[GGA-PBE] TiSi (space group Cmmm), (010) surface, 10.3 Å film: E_vac − EF = 3.7 eV
[LDA] 3R-niobium disulphide (space group R3m), isolated sheet, 1 layer: near-Fermi-level density of states (DOS, window half-width ≈ 0.2 eV) = 0.921 states/eV per atom
[MS2] NbSSe (space group R3m), isolated sheet, 4 layers (remark: doubtful): E_vac − EF = 5.8 eV
[GGA-PBE] GaAlAsBi(11-20) slab (space group R3m), 4.3 Å film: electron affinity χ = 3.6 eV
[GGA-PBE] AgZr2 (space group I4/mmm), (001) surface, 18.2 Å film: near-Fermi-level density of states (DOS, window half-width ≈ 0.2 eV) = 1.098 states/eV per atom
[GGA-PBEsol] strontium cadmium iridium oxide Sr₃CdIrO₆ (space group R-3c): net spin moment = 0.1 Bohr magnetons per atom
[GGA-PBEsol] BaSrTi2O6 (space group R3m), P substituting for O (5-fold site), 1 in 18: substitution energy = 7.1 eV
[MACE-MPA-0+D3(BJ) (machine-learned potential)] 1T-HfS2 (space group P-3m1), sheet, 1 layer: cleavage energy = 0.4 J m⁻²
[HSE06] VCrP2Se8 (space group C2), sheet, 2 layers: calculated energy gap = 1.2 eV
[HSE06] InTe (indium monotelluride) (space group R3m), isolated sheet, 1 layer: IP = 5.9 eV
[PBE+D3] Ag₂O₃ (disilver trioxide) (space group Fdd2), (0 1 0) face, 9.7 Å film (remark: doubtful: it includes the strain energy of another functional's geometry): surface energy per unit area = 1.3 J m⁻²
[r²SCAN] ZrTiNiSi3 (space group Amm2), (010) surface, 5.6 Å film (remark: doubtful: it includes the strain energy of another functional's geometry): surface energy per unit area = 1.9 J m⁻²